Relaxed structures from a DFT study of these cases:
- an O vacancy with added 2 H near the interface of amorphous Al2O3 on β-Ga2O3(-201)
- an O vacancy near the interface of amorphous Al2O3 on β-Ga2O3(-201)

They can include metastable forms and reference structures, such as a clean host or a free molecule. Learned potentials proposed many of the starting structures, and made any amorphous part.

A periodic cell (Al48Ga60H2O161, charge +4), relaxed in r2SCAN:
271
Lattice="10.5862 0 0 0.3246 10.5813 0 0 0 25.3893" pbc="T T T"
Al 0.442 9.895 0.036
Ga 5.942 8.653 0.144
Ga 3.664 6.638 0.254
Ga 7.812 0.124 0.449
Ga 9.868 2.226 0.363
Ga 1.7 4.217 0.421
O 3.389 4.829 0.779
O 5.434 6.92 0.778
O 1.01 2.623 0.997
O 0.411 5.482 1.048
O 7.612 9.026 0.981
O 4.753 9.938 1.093
O 9.577 0.447 1.153
O 6.181 4.003 1.189
O 8.385 6.103 1.163
O 6.653 1.42 1.268
O 3.861 1.879 1.268
O 2.582 7.691 1.262
O 10.474 8.473 1.292
O 1.833 10.408 1.297
O 8.756 3.362 1.358
Ga 6.439 5.868 2.04
Ga 4.325 3.753 2.107
Ga 2.068 1.59 2.236
Ga 1.029 7.17 2.248
Ga 8.684 8.004 2.196
Ga 3.189 9.257 2.189
Ga 5.047 0.784 2.469
Ga 7.259 2.885 2.534
Ga 9.36 4.934 2.49
Ga 10.838 10.099 2.633
O 2.738 3.21 3.14
O 4.921 5.3 3.128
O 7.111 7.348 3.143
O 3.305 0.359 3.31
O 9.894 6.701 3.254
O 5.498 2.507 3.354
O 7.664 4.619 3.37
O 2.069 6.022 3.418
O 4.284 8.17 3.407
O 1.487 8.821 3.403
O 9.25 9.437 3.437
O 0.619 1.072 3.466
O 10.516 3.9 3.533
O 6.464 10.231 3.494
O 8.334 1.744 3.598
Ga 3.775 6.486 3.972
Ga 5.981 8.518 4.022
Ga 1.644 4.355 4.068
Ga 7.793 0.084 4.169
Ga 10.011 2.25 4.167
Ga 9.771 6.872 5.135
Ga 3.209 0.508 5.171
Ga 5.395 2.637 5.219
Ga 7.577 4.758 5.226
Ga 1.397 8.945 5.25
O 4.913 0.944 5.727
O 9.285 5.195 5.729
O 0.864 7.272 5.747
O 7.094 3.069 5.766
O 3.08 9.421 5.763
O 4.24 3.839 5.942
O 1.502 4.481 5.933
O 6.425 5.957 5.944
O 3.677 6.6 5.873
O 8.628 8.049 5.949
O 5.877 8.704 5.902
O 7.705 0.254 6.008
O 2.081 1.71 5.968
O 9.889 2.384 6.009
O 10.813 10.162 5.985
Ga 4.87 5.378 6.937
Ga 7.072 7.482 6.949
Ga 4.119 8.346 6.946
Ga 0.526 1.129 6.983
Ga 8.128 2.021 7.027
Ga 2.7 3.251 6.964
Ga 10.311 4.138 6.99
Ga 1.919 6.229 6.957
Ga 9.255 9.581 6.981
Ga 6.277 10.477 6.981
O 9.345 0.774 8.02
O 6.575 1.435 8.035
O 0.948 2.898 7.997
O 8.761 3.561 8.04
O 3.129 5.019 7.985
O 0.373 5.65 8.017
O 5.303 7.12 7.974
O 2.551 7.772 7.971
O 7.486 9.225 7.993
O 4.744 9.883 7.998
O 1.556 0.08 8.245
O 3.741 2.207 8.228
O 5.907 4.329 8.227
O 8.094 6.431 8.232
O 10.279 8.536 8.246
Ga 3.267 0.512 8.744
Ga 5.429 2.65 8.786
Ga 7.598 4.76 8.794
Ga 9.798 6.846 8.773
Ga 1.404 8.963 8.754
Ga 0.844 3.047 9.836
Ga 3.025 5.158 9.839
Ga 5.216 7.251 9.823
Ga 7.393 9.366 9.836
Ga 9.246 0.913 9.86
O 0.338 1.386 10.466
O 2.526 3.492 10.45
O 4.702 5.602 10.463
O 6.888 7.706 10.456
O 9.061 9.831 10.471
O 3.182 0.657 10.625
O 1.867 6.352 10.641
O 4.058 8.444 10.616
O 1.287 9.111 10.634
O 8.116 2.091 10.725
O 5.354 2.786 10.673
O 10.28 4.221 10.67
O 7.512 4.88 10.683
O 9.693 6.979 10.66
O 6.262 10.573 10.655
Ga 1.408 0.281 11.605
Ga 3.603 2.425 11.647
Ga 0.319 5.775 11.64
Ga 2.498 7.883 11.613
Ga 10.132 8.744 11.644
Ga 4.685 9.989 11.582
Ga 6.531 1.532 11.66
Ga 8.722 3.667 11.663
Ga 5.745 4.535 11.699
Ga 7.937 6.622 11.674
O 4.815 1.211 12.74
O 2.079 1.789 12.671
O 4.192 3.963 12.719
O 6.378 6.069 12.714
O 8.594 8.146 12.691
O 2.923 9.634 12.652
O 10.757 10.297 12.682
O 6.98 3.309 12.802
O 9.146 5.383 12.786
O 0.711 7.547 12.757
O 1.34 4.742 12.888
O 3.472 6.883 12.938
O 5.694 8.962 12.865
O 7.533 0.488 12.974
O 9.751 2.656 12.959
Ga 9.267 0.939 13.335
Ga 0.923 3.028 13.29
Ga 7.41 9.336 13.326
Ga 3.027 5.185 13.447
Ga 5.186 7.282 13.37
Al 2.821 9.789 14.397
Al 4.732 1.26 14.507
Al 0.577 7.685 14.533
Al 6.911 3.413 14.564
Al 9.187 5.481 14.558
O 4.472 10.218 14.978
O 0.2 6.024 15.129
O 2.158 8.299 15.121
O 1.361 0.313 15.196
O 9.145 1.119 15.237
O 6.363 1.794 15.167
O 0.94 2.991 15.173
O 5.297 7.407 15.238
O 7.323 9.389 15.248
O 8.561 3.87 15.283
O 5.773 4.611 15.314
O 2.963 5.148 15.286
O 8.044 6.662 15.26
O 3.667 2.38 15.401
O 10.008 8.83 15.392
Al 7.227 0.448 16.003
Al 2.039 1.787 16.001
Al 9.962 2.783 16.025
Al 6.436 6.245 15.959
Al 4.139 4.004 16.105
Al 5.498 9.007 16.119
Al 10.594 10.441 16.118
Al 8.512 8.142 16.25
Al 1.415 5.208 16.407
H 7.773 4.677 16.781
Al 2.341 8.32 16.895
O 0.141 1.459 17.144
O 6.004 10.578 17.099
O 10.484 4.199 17.161
O 3.939 9.013 17.246
O 1.526 6.81 17.347
O 6.679 7.897 17.267
O 8.677 10.549 17.292
O 2.608 4.109 17.387
O 7.27 5.305 17.351
O 1.032 9.473 17.463
O 2.664 1.037 17.558
O 5.127 3.775 17.744
O 9.35 7.315 17.653
Al 4.101 0.065 17.911
Al 1.119 0.471 18.27
Al 8.596 5.955 18.533
Al 0.353 7.622 18.614
Al 3.707 4.137 18.728
Al 7.588 0.4 18.822
Al 6.678 3.67 18.801
Al 10.221 3.97 18.88
O 8.456 4.087 18.988
O 6.55 1.857 19.052
Al 6.58 8.125 19.07
O 10.4 5.76 19.474
O 3.973 5.595 19.638
O 1.986 7.931 19.627
O 4.352 0.388 19.668
O 7.507 6.7 19.71
O 4.877 8.271 19.7
O 7.51 9.501 19.699
O 1.041 0.172 19.932
O 0.483 2.829 19.863
O 10.199 8.647 19.908
O 8.915 0.935 19.956
O 3.443 2.898 19.977
Al 3.476 7.19 20.148
Al 5.088 2.021 20.224
O 5.848 3.884 20.385
H 8.437 1.502 20.592
Al 4.381 9.648 20.794
Al 1.929 3.067 20.856
Al 1.147 9.088 20.888
Al 10.597 1.259 20.995
Al 8.959 9.456 20.992
Al 4.984 5.308 21.212
Al 0.224 5.813 21.261
Al 7.925 6.445 21.447
O 1.618 4.688 21.592
O 2.866 9.399 21.74
O 9.174 5.189 21.826
O 4.015 6.819 21.804
O 5.45 1.6 21.926
O 10.518 10.23 21.887
O 1.549 1.804 21.974
O 6.321 6.204 22.033
O 0.812 7.32 21.956
O 8.584 7.971 21.991
O 5.519 9.323 22.069
O 9.428 2.184 22.187
O 8.086 10.57 22.247
O 4.267 4.258 22.514
Al 6.115 0.086 22.751
Al 5.427 7.628 22.848
Al 8.845 3.701 22.926
Al 5.526 3.078 22.966
Al 2.655 4.78 23.096
Al 9.198 0.626 23.256
O 7.127 3.676 23.463
Al 3.063 9.395 23.568
Al 1.723 1.717 23.73
Al 0.95 7.335 23.715
Al 8.581 8.205 23.783
O 6.859 7.904 23.987
O 3.041 0.517 24.093
O 2.092 3.423 24.084
O 2.204 6.128 24.145
O 9.847 6.976 24.237
O 4.232 8.155 24.171
O 1.474 8.933 24.216
O 0.197 1.006 24.318
O 9.735 4.104 24.391
O 9.372 9.692 24.368
O 5.238 2.38 24.516
O 6.17 10.482 24.481
O 8.226 1.635 24.642
Al 4.453 0.889 25.219
Al 6.828 2.829 25.26
Al 9.58 5.598 25.317

A periodic cell (Al48Ga60H2O161, charge +4), relaxed in r2SCAN:
271
Lattice="10.5862 0 0 0.3246 10.5813 0 0 0 25.3893" pbc="T T T"
Ga 5.946 8.655 0.14
Al 0.443 9.859 0.07
Ga 3.671 6.636 0.255
Ga 9.864 2.209 0.388
Ga 1.705 4.218 0.41
Ga 7.803 0.128 0.469
O 3.393 4.826 0.775
O 5.44 6.92 0.776
O 1.012 2.623 0.989
O 0.425 5.49 1.047
O 7.604 9.033 0.997
O 4.745 9.939 1.091
O 9.579 0.437 1.162
O 6.18 4.005 1.196
O 8.392 6.114 1.17
O 6.648 1.426 1.276
O 3.856 1.879 1.271
O 2.585 7.689 1.263
O 10.476 8.463 1.301
O 1.828 10.406 1.299
O 8.757 3.366 1.356
Ga 6.434 5.872 2.047
Ga 4.323 3.755 2.112
Ga 2.069 1.594 2.238
Ga 8.681 8.003 2.204
Ga 3.191 9.256 2.192
Ga 1.035 7.166 2.258
Ga 5.041 0.786 2.473
Ga 7.256 2.891 2.542
Ga 9.358 4.937 2.496
Ga 10.84 10.1 2.654
O 2.736 3.213 3.139
O 4.918 5.302 3.13
O 7.109 7.347 3.149
O 3.301 0.359 3.31
O 9.896 6.7 3.258
O 5.494 2.509 3.357
O 7.662 4.622 3.372
O 2.073 6.021 3.42
O 4.286 8.169 3.406
O 1.489 8.821 3.407
O 9.248 9.438 3.439
O 0.619 1.08 3.464
O 10.518 3.9 3.527
O 6.462 10.232 3.493
O 8.336 1.743 3.592
Ga 3.777 6.487 3.979
Ga 5.98 8.52 4.026
Ga 1.644 4.355 4.072
Ga 7.79 0.086 4.171
Ga 10.009 2.254 4.17
Ga 9.771 6.871 5.141
Ga 3.208 0.508 5.174
Ga 5.392 2.637 5.224
Ga 7.575 4.758 5.232
Ga 1.399 8.942 5.258
O 4.913 0.942 5.724
O 9.286 5.191 5.724
O 0.866 7.269 5.745
O 7.095 3.067 5.759
O 3.083 9.419 5.76
O 4.237 3.841 5.939
O 1.501 4.481 5.932
O 6.421 5.958 5.942
O 3.677 6.601 5.874
O 8.625 8.05 5.945
O 5.877 8.704 5.902
O 7.703 0.255 6.006
O 2.078 1.712 5.963
O 9.887 2.385 6.008
O 10.81 10.164 5.977
Ga 4.869 5.377 6.939
Ga 4.119 8.346 6.949
Ga 0.525 1.13 6.983
Ga 8.126 2.021 7.027
Ga 2.698 3.251 6.965
Ga 10.309 4.139 6.992
Ga 1.918 6.228 6.96
Ga 7.071 7.483 6.95
Ga 9.253 9.581 6.98
Ga 6.276 10.476 6.983
O 9.344 0.774 8.014
O 6.573 1.435 8.031
O 0.948 2.898 7.994
O 8.758 3.561 8.035
O 3.128 5.018 7.984
O 0.37 5.652 8.012
O 5.303 7.118 7.972
O 2.55 7.773 7.966
O 7.485 9.224 7.991
O 4.743 9.883 7.996
O 1.557 0.077 8.234
O 3.742 2.204 8.221
O 5.907 4.325 8.222
O 8.095 6.427 8.225
O 10.28 8.532 8.236
Ga 3.266 0.511 8.743
Ga 1.402 8.962 8.75
Ga 5.428 2.648 8.788
Ga 7.596 4.758 8.794
Ga 9.796 6.846 8.774
Ga 0.844 3.049 9.835
Ga 3.026 5.156 9.84
Ga 5.218 7.247 9.823
Ga 7.392 9.366 9.836
Ga 9.245 0.914 9.857
O 2.528 3.488 10.444
O 6.891 7.702 10.449
O 0.34 1.385 10.453
O 4.705 5.597 10.459
O 9.062 9.83 10.46
O 3.182 0.654 10.619
O 10.278 4.233 10.648
O 1.866 6.353 10.63
O 4.061 8.442 10.61
O 1.287 9.107 10.624
O 6.261 10.576 10.648
O 8.112 2.096 10.709
O 5.352 2.784 10.672
O 7.509 4.879 10.679
O 9.689 6.982 10.656
Ga 1.407 0.28 11.596
Ga 3.602 2.422 11.645
Ga 8.726 3.67 11.649
Ga 0.318 5.777 11.636
Ga 2.498 7.882 11.604
Ga 10.129 8.746 11.639
Ga 4.688 9.988 11.58
Ga 6.535 1.532 11.659
Ga 5.746 4.53 11.701
Ga 7.936 6.625 11.677
O 2.92 9.625 12.636
O 4.811 1.203 12.735
O 2.079 1.784 12.665
O 4.191 3.959 12.716
O 6.378 6.065 12.71
O 0.704 7.542 12.745
O 8.591 8.153 12.691
O 10.76 10.296 12.665
O 6.976 3.299 12.8
O 9.144 5.383 12.774
O 9.765 2.664 12.924
O 1.346 4.742 12.876
O 3.474 6.88 12.928
O 5.706 8.959 12.856
O 7.546 0.493 12.96
Ga 9.28 0.95 13.323
Ga 0.932 3.028 13.291
Ga 7.416 9.35 13.341
Ga 3.029 5.184 13.449
Ga 5.188 7.282 13.358
Al 2.809 9.772 14.38
Al 4.709 1.241 14.502
Al 9.177 5.464 14.548
Al 0.555 7.675 14.519
Al 6.906 3.387 14.565
O 4.459 10.187 14.951
O 0.187 6.013 15.116
O 2.141 8.281 15.098
O 1.37 0.296 15.192
O 9.25 1.156 15.192
O 6.344 1.77 15.167
O 0.959 3.001 15.172
O 8.032 6.65 15.243
O 5.282 7.382 15.229
O 8.555 3.858 15.269
O 5.769 4.588 15.316
O 2.963 5.134 15.286
O 7.308 9.39 15.259
O 3.657 2.36 15.409
O 9.99 8.831 15.376
Al 6.429 6.225 15.949
Al 2.026 1.771 16.017
Al 9.965 2.758 15.998
Al 7.08 0.422 16.099
Al 4.135 3.984 16.109
Al 5.453 8.977 16.11
Al 10.591 10.452 16.08
Al 8.495 8.128 16.227
Al 1.406 5.182 16.395
H 7.776 4.669 16.779
Al 2.324 8.29 16.867
O 0.173 1.446 17.135
O 10.473 4.182 17.145
O 5.918 10.55 17.077
O 6.674 7.899 17.249
O 3.909 8.976 17.24
O 8.32 0.086 17.285
O 7.274 5.304 17.344
O 1.514 6.788 17.332
O 2.608 4.096 17.392
O 1.004 9.431 17.454
O 2.656 1.004 17.562
O 9.347 7.327 17.639
O 5.13 3.757 17.754
Al 4.066 0.024 17.94
Al 1.111 0.422 18.258
Al 8.601 5.963 18.524
Al 0.361 7.648 18.585
Al 3.709 4.127 18.734
Al 6.685 3.667 18.809
Al 7.741 0.488 18.913
Al 10.215 3.957 18.861
O 8.454 4.097 18.995
Al 6.608 8.18 19.046
O 6.582 1.865 19.067
O 10.397 5.745 19.459
O 4.008 5.591 19.627
O 2.01 7.896 19.622
O 4.355 0.395 19.681
O 7.514 6.737 19.684
O 4.897 8.297 19.685
O 7.525 9.547 19.677
O 0.475 2.793 19.825
O 1.161 0.098 19.921
O 10.239 8.617 19.926
O 9.068 0.749 19.995
O 3.441 2.901 19.998
Al 3.517 7.189 20.117
Al 5.107 2.016 20.223
O 5.862 3.882 20.4
Al 1.9 3.061 20.839
Al 4.394 9.651 20.803
Al 10.619 1.154 20.861
Al 1.185 9.033 20.902
Al 9.01 9.578 20.925
Al 5.008 5.316 21.209
Al 0.231 5.844 21.23
Al 7.933 6.54 21.411
H 8.56 2.019 21.503
O 1.6 4.689 21.575
O 9.161 5.265 21.823
O 4.041 6.831 21.786
O 2.888 9.383 21.761
O 5.457 1.61 21.938
O 10.575 10.246 21.933
O 1.45 1.823 21.963
O 6.349 6.224 22.022
O 0.838 7.329 21.962
O 8.598 8.055 21.962
O 9.257 2.28 22.142
O 5.544 9.333 22.069
O 7.789 0.035 22.287
O 4.266 4.28 22.515
Al 6.13 0.097 22.758
Al 5.441 7.638 22.841
Al 5.498 3.087 22.978
Al 8.771 3.875 22.965
Al 2.646 4.788 23.077
Al 9.22 0.567 23.302
O 7.088 3.716 23.494
Al 3.07 9.396 23.577
Al 1.706 1.723 23.71
Al 0.96 7.341 23.718
Al 8.591 8.221 23.749
O 6.875 7.911 23.984
O 3.026 0.529 24.085
O 2.086 3.427 24.065
O 2.209 6.13 24.14
O 9.853 6.994 24.226
O 4.244 8.157 24.172
O 1.482 8.936 24.233
O 0.166 1.052 24.303
O 9.729 4.157 24.379
O 9.389 9.675 24.398
O 5.228 2.378 24.525
O 6.163 10.485 24.486
O 8.223 1.635 24.652
Al 4.441 0.888 25.22
Al 6.816 2.826 25.275
Al 9.596 5.637 25.331

A periodic cell (Al48Ga60H2O161, charge +3, net moment 1 μB), relaxed in r2SCAN:
271
Lattice="10.5862 0 0 0.3246 10.5813 0 0 0 25.3893" pbc="T T T"
Al 0.446 9.931 0.036
Ga 5.932 8.684 0.125
Ga 3.658 6.661 0.242
Ga 7.81 0.151 0.446
Ga 9.864 2.253 0.369
Ga 1.701 4.229 0.448
O 3.388 4.851 0.794
O 5.426 6.945 0.768
O 0.993 2.649 1.03
O 7.609 9.05 0.972
O 0.42 5.511 1.062
O 4.75 9.963 1.085
O 9.576 0.471 1.162
O 6.179 4.03 1.195
O 8.388 6.13 1.164
O 6.647 1.444 1.272
O 3.859 1.903 1.267
O 2.581 7.71 1.264
O 10.474 8.496 1.296
O 1.834 10.431 1.302
O 8.749 3.385 1.367
Ga 6.426 5.891 2.033
Ga 4.323 3.77 2.112
Ga 2.064 1.602 2.242
Ga 8.678 8.023 2.19
Ga 3.189 9.275 2.183
Ga 1.028 7.187 2.25
Ga 5.045 0.8 2.46
Ga 7.253 2.903 2.538
Ga 9.351 4.952 2.496
Ga 10.832 10.11 2.634
O 2.735 3.224 3.144
O 4.918 5.318 3.131
O 7.103 7.365 3.134
O 3.304 0.373 3.306
O 9.888 6.715 3.257
O 5.491 2.522 3.355
O 7.658 4.635 3.376
O 2.066 6.034 3.42
O 4.28 8.184 3.404
O 1.482 8.832 3.403
O 9.242 9.449 3.434
O 0.615 1.081 3.472
O 10.51 3.914 3.536
O 6.458 10.243 3.488
O 8.329 1.755 3.597
Ga 3.77 6.501 3.974
Ga 5.975 8.531 4.021
Ga 1.639 4.367 4.071
Ga 7.786 0.095 4.167
Ga 10.006 2.261 4.165
Ga 9.764 6.873 5.138
Ga 3.201 0.507 5.171
Ga 5.385 2.637 5.222
Ga 7.57 4.758 5.233
Ga 1.39 8.945 5.252
O 4.907 0.941 5.718
O 9.28 5.194 5.727
O 0.86 7.269 5.742
O 7.087 3.067 5.759
O 3.076 9.417 5.754
O 4.229 3.838 5.939
O 1.495 4.481 5.933
O 6.415 5.957 5.945
O 3.671 6.601 5.872
O 8.617 8.048 5.945
O 5.87 8.702 5.899
O 7.694 0.25 6.003
O 2.069 1.709 5.96
O 9.879 2.383 6.006
O 10.8 10.16 5.976
Ga 4.861 5.375 6.941
Ga 4.11 8.342 6.949
Ga 0.516 1.125 6.981
Ga 8.118 2.016 7.026
Ga 2.688 3.246 6.967
Ga 10.301 4.135 6.993
Ga 1.909 6.226 6.961
Ga 7.063 7.48 6.954
Ga 9.246 9.577 6.981
Ga 6.267 10.472 6.981
O 9.332 0.763 8.009
O 6.561 1.43 8.021
O 0.935 2.89 7.991
O 8.746 3.559 8.028
O 3.12 5.013 7.984
O 0.363 5.648 8.013
O 5.295 7.114 7.976
O 2.542 7.768 7.965
O 7.476 9.216 7.992
O 4.733 9.878 7.988
O 1.55 0.063 8.225
O 3.732 2.189 8.21
O 5.899 4.317 8.217
O 8.09 6.419 8.224
O 10.274 8.522 8.233
Ga 3.255 0.5 8.748
Ga 5.415 2.639 8.783
Ga 7.586 4.752 8.798
Ga 9.789 6.839 8.782
Ga 1.395 8.953 8.759
Ga 0.824 3.026 9.839
Ga 3.014 5.138 9.844
Ga 5.21 7.229 9.834
Ga 7.382 9.34 9.843
Ga 9.229 0.888 9.855
O 0.329 1.352 10.433
O 2.515 3.464 10.422
O 4.697 5.576 10.455
O 6.888 7.674 10.453
O 9.056 9.8 10.456
O 3.163 0.627 10.618
O 10.257 4.217 10.638
O 1.862 6.331 10.648
O 4.05 8.42 10.614
O 1.284 9.082 10.63
O 6.237 10.546 10.636
O 8.081 2.08 10.663
O 5.325 2.759 10.66
O 7.493 4.868 10.679
O 9.685 6.967 10.663
Ga 1.393 0.258 11.605
Ga 6.513 1.511 11.637
Ga 3.575 2.398 11.642
Ga 8.703 3.639 11.636
Ga 0.302 5.752 11.648
Ga 2.498 7.857 11.627
Ga 10.124 8.716 11.649
Ga 4.677 9.962 11.597
Ga 5.726 4.509 11.706
Ga 7.923 6.6 11.699
O 2.042 1.779 12.637
O 2.92 9.596 12.645
O 4.779 1.163 12.723
O 4.162 3.939 12.691
O 6.365 6.035 12.732
O 8.582 8.126 12.706
O 10.749 10.262 12.658
O 6.955 3.261 12.757
O 9.133 5.365 12.777
O 0.71 7.518 12.762
O 7.529 0.459 12.908
O 9.743 2.601 12.867
O 1.331 4.706 12.862
O 5.705 8.909 12.865
O 3.484 6.859 12.962
Ga 9.255 0.905 13.315
Ga 0.886 3.002 13.305
Ga 5.195 7.25 13.441
Ga 7.408 9.329 13.354
Ga 3.008 5.156 13.451
Al 2.847 9.714 14.395
Al 4.685 1.196 14.499
Al 6.911 3.326 14.531
Al 0.562 7.63 14.546
Al 9.158 5.403 14.568
O 4.492 10.126 14.951
O 1.399 0.291 15.108
O 6.328 1.725 15.1
O 10.757 5.977 15.108
O 2.141 8.257 15.138
O 9.189 1 15.179
O 0.857 2.986 15.162
O 8.557 3.788 15.157
O 5.706 4.46 15.242
O 2.929 5.102 15.282
O 7.994 6.536 15.333
O 5.352 7.325 15.321
O 7.349 9.39 15.264
O 3.589 2.312 15.354
O 9.989 8.764 15.411
Al 6.381 5.984 15.937
Al 1.952 1.78 16.012
Al 10.716 10.4 15.976
Al 7.137 0.45 16.053
Al 9.867 2.767 16.083
Al 4.06 3.909 16.085
Al 5.516 8.961 16.176
Al 8.463 8.056 16.256
Al 1.342 5.161 16.406
Al 2.309 8.291 16.934
O 5.606 0.032 17.061
O 0.23 1.438 17.05
H 8.488 1.993 17.245
O 10.433 4.201 17.16
O 1.483 6.778 17.35
O 6.82 8.134 17.346
O 3.925 8.986 17.257
O 8.265 0.305 17.392
O 2.491 4.052 17.366
O 1.038 9.503 17.388
O 2.656 1.02 17.545
O 6.763 5.411 17.562
O 4.951 3.66 17.694
O 9.313 7.202 17.656
Al 4.076 0.07 17.917
Al 1.109 0.453 18.232
Al 8.205 6.016 18.38
Al 6.568 3.851 18.644
Al 3.599 4.168 18.697
Al 0.296 7.452 18.687
Al 7.554 0.614 18.949
Al 10.16 4.131 18.894
O 8.394 4.302 18.982
O 6.491 2.008 19.053
Al 6.614 8.296 19.112
O 3.898 5.647 19.589
O 10.625 5.787 19.553
O 1.997 8.01 19.584
O 4.343 0.469 19.667
O 4.889 8.378 19.688
O 7.515 6.882 19.756
O 7.53 9.667 19.767
O 0.992 0.231 19.903
O 0.408 2.94 19.889
O 10.186 8.65 19.901
O 8.903 1.143 20.005
O 3.385 2.97 19.998
Al 3.491 7.266 20.084
Al 5.06 2.149 20.199
O 5.788 3.999 20.311
H 8.46 1.693 20.682
Al 1.141 9.143 20.84
Al 4.371 9.733 20.794
Al 1.871 3.135 20.857
Al 10.568 1.336 20.967
Al 8.965 9.48 21.014
Al 4.967 5.379 21.174
Al 0.269 5.845 21.311
Al 7.941 6.493 21.439
O 1.624 4.711 21.683
O 4.042 6.908 21.744
O 2.851 9.473 21.727
O 9.192 5.245 21.849
O 5.463 1.692 21.908
O 10.503 10.283 21.864
O 1.524 1.848 21.963
O 6.331 6.242 22.03
O 0.843 7.372 21.973
O 8.597 8.014 22.02
O 5.51 9.399 22.071
O 9.428 2.242 22.234
O 7.766 0.038 22.273
O 4.291 4.343 22.532
Al 6.112 0.164 22.739
Al 5.439 7.679 22.818
Al 8.857 3.767 22.942
Al 5.537 3.151 22.969
Al 2.675 4.79 23.139
Al 9.203 0.67 23.256
O 7.141 3.729 23.492
Al 3.069 9.437 23.545
Al 1.72 1.745 23.71
Al 0.972 7.379 23.723
Al 8.587 8.243 23.798
O 6.86 7.948 23.984
O 3.045 0.556 24.081
O 2.113 3.432 24.121
O 2.23 6.166 24.162
O 4.239 8.195 24.152
O 1.491 8.976 24.226
O 0.203 1.038 24.328
O 9.867 7.02 24.254
O 9.751 4.144 24.413
O 9.383 9.73 24.375
O 5.241 2.428 24.512
O 6.17 10.533 24.475
O 8.229 1.669 24.66
Al 4.454 0.932 25.206
Al 6.834 2.866 25.261
Al 9.597 5.642 25.327
